Computed values

Formula & Symmetry & Functional & Remark & Energy of mixing from LaY5N6 and LaLu5N6 in the C2/m structure [meV/atom] \\
\hline
LaY2Lu3N6 & C2/m & DFT-PBEsol & doubtful: the cell and its end members may not have kept one structure & 7.981 \\